First-principles data

Li$_2$SrSnTe$_3$Se in #8 by r2SCAN+D3(BJ)-ATM => effective mass of electrons 0.35 m0
Zn5SSe4 in R3m by DFT-LDA => average volume per atom 21.5 Å3/atom